Task: estimate the PBE result for a neutral Sn-on-In antisite in PdInSn (space group P3m1) (27-atom cell, from the pure elements).
Answer: ΔE_f -0.04 eV

Task: estimate the SevenNet-0 (machine-learned potential) result for a neutral silicon vacancy in monoclinic zinc metasilicate (space group C2/m, #12) (30-atom cell, from the pure elements).
Answer: ΔE_f 11.71 eV

Q: What does PBEsol give for Pb substituting for Tl in Cs2InTlH6 (space group Fm-3m) (1 in 4) (remark: doubtful: the k-mesh, or the interpolation on it, may be too coarse)?
A: The unit-cell parameter a is 8.969 Å, the mean dopant–neighbour distance over the 6 closest atoms is 2.354 Å and the relative change in volume per atom is 4.022 %.

Q: What does r2SCAN give for the FeB-type titanium monosilicide(100) surface (6.5 Å film) (remark: doubtful: so small a gap may close between the k-points)?
A: The theoretical energy band gap is 0.03 eV.
As measured, bulk TiSi (Pnma) has a band gap of 0 eV (metallic, no gap).

Q: What does PBE+D3(BJ) give for a 2D slab of monoclinic HfZrSe2Te2 (space group P2/m, #10) (1 layer)?
A: The average nearest-neighbor distance is 2.747 Å, the thickness between the outermost atoms is 3.777 Å, the unit-cell parameter a is 3.762 Å and the b-axis lattice constant is 6.635 Å.

Q: What does PBEsol give for the rhombohedral Mg5S4Te(11-20) surface (space group R-3m, #166) (7.5 Å film)?
A: The average nearest-neighbor distance is 2.484 Å, the separation of the film's two opposite outermost atomic planes is 6.973 Å and the min. internuclear distance is 2.419 Å.

Q: What does PBEsol give for the neutral tellurium self-interstitial in trigonal Sn3SeTe2 (space group P-3m1, #164) (24-atom cell)?
A: The largest host-atom relaxation distance is 0.811 Å.

Q: What does PBE give for tin incorporated on the bismuth sublattice in tetragonal bismuth oxyselenide (space group I4/mmm, #139) (1 in 10) (remark: doubtful: the moment doesn't fit the electron count, so bands are partly filled on this k-mesh)?
A: The theoretical ε(lowest unoccupied) − ε(highest occupied) is 0.000 eV.

Task: estimate the r2SCAN result for indium incorporated on the lead sublattice (site 2 of 2) in rhombohedral Pb2SnTiO6 (space group R3m, #160) (1 in 6).
Answer: unit-cell parameter a 5.688 Å, unit-cell edge length c 14.04 Å, mean dopant–neighbour distance over the 3 closest atoms 2.268 Å and relative change in volume per atom 0.189 %

Q: What does PBEsol give for a neutral palladium-on-zinc antisite defect in rhombohedral Li2Pd4ZnSn (space group R-3m, #166) (32-atom cell)?
A: The density of states N(E) averaged over approximately E_F ± 0.4 eV is 0.365 states/eV per atom.

Q: What does r2SCAN give for monoclinic TiNbO4 (space group Cm, #8)?
A: The average nearest-neighbor distance around Nb (CN = 5) is 1.995 Å.

Task: estimate the r2SCAN result for cobalt incorporated on the iridium sublattice in orthorhombic iridium sesquiselenide (space group Pbcn, #60) (12.5% Co).
Answer: unit-cell parameter a 8.927 Å, b-axis lattice constant 6.319 Å, unit-cell edge length c 6.457 Å, mean dopant–neighbour distance over the 6 closest atoms 2.444 Å and relative change in volume per atom -1.389 %

Q: What does HSE06@PBE give for a neutral silicon vacancy in β-YDS (33-atom cell)?
A: The theoretical largest spacing between adjacent energy levels near the Fermi level is 2.409 eV, the theoretical ε(lowest unoccupied) − ε(highest occupied) is 2.064 eV, the total magnetic moment per cell is 2 μB and the largest atomic spin magnetic moment is 0.595 μB.

Q: What does RPBE give for the (10-10) surface of wurtzite AlN (space group P63mc) (13.5 Å film) (remark: doubtful: it includes the strain energy of another functional's geometry)?
A: The surface formation energy is 2.03 J/m^2.

Q: What does LDA give for a 2D slab of 3R-niobium(IV) sulfide (space group R3m, #160) (5 layers)?
A: The density of states N(E) averaged over approximately E_F ± 0.2 eV is 0.936 states/eV per atom.

Q: What does LDA give for a 2D slab of rhombohedral Sb2SSeTe (space group R3m, #160) (2 layers) (remark: doubtful)?
A: The E_vac − E_VBM is 4.64 eV.

Task: estimate the PBEsol result for rhombohedral BaHfO2 (space group R3m, #160).
Answer: density of states N(E) averaged over approximately E_F ± 0.2 eV 0.208 states/eV per atom and avg. Fermi velocity v_F 1.912 10⁵ m/s

Q: What does PBE+U give for the rhombohedral cobaltic fluoride(10-10) surface (space group R-3c, #167) (5.9 Å film) (remark: not the ground state)?
A: The largest atomic spin magnetic moment is 3.178 μB.

Task: estimate the LDA result for the hexagonal indium(II) telluride(10-10) surface (space group P63/mmc, #194) (11.2 Å film) (remark: doubtful: it includes the strain energy of another functional's geometry).
Answer: surface formation energy 0.43 J/m^2

Q: What does PBE+D3(BJ) give for a 2D slab of trigonal HfZr2Se6 (space group P-31m, #162) (1 layer)?
A: The E_vac − E_VBM is 5.50 eV.

Task: estimate the LDA result for the (100) surface of Mg2ZnO3 (space group P21/m) (10.2 Å film).
Answer: average nearest-neighbor distance 1.965 Å, separation of the film's two opposite outermost atomic planes 9.176 Å and min. internuclear distance 1.873 Å

Task: estimate the PBEsol result for the hcp titanium(0001) surface (11.5 Å film).
Answer: average nearest-neighbor distance 2.745 Å, separation of the film's two opposite outermost atomic planes 8.958 Å and min. internuclear distance 2.710 Å

Task: estimate the MACE-MPA-0 (machine-learned potential) result for tetragonal SnSi2Ge3 (space group I-4m2, #119).
Answer: formation energy per atom 0.07 eV/atom

Q: What does PBEsol give for a neutral nitrogen vacancy (site 2 of 8) in monoclinic GeSi2N4 (space group Pm, #6) (28-atom cell) (remark: doubtful: the moment doesn't fit the electron count, so bands are partly filled on this k-mesh)?
A: The total magnetic moment per cell is 0.874 μB and the largest atomic spin magnetic moment is 0.155 μB.